When the (001) face of Pb2HgF6 (space group Immm, No. 71) (12.2 Å film) is calculated with DFT-PBEsol, the surface energy σ is 0.26 J/m².
We ran DFT-PBEsol on Hf substituting for Ta (13-fold site) in Ta3Mn (space group P4/mmm) (1 in 24) and found that its energy of substitution is 0.25 eV.
When Ta2IrAl3 (space group P63/mmc, No. 194) is calculated with DFT-PBEsol, the density of states within about 0.4 eV of the Fermi energy is 0.517 states/eV per atom.
We ran DFT-r2SCAN on Ta2V4RhNi (space group Pm, No. 6) and found that its vt (polycrystal) is 3.098 km s⁻¹ and its Debye temperature from elastic constants is 425.3 K.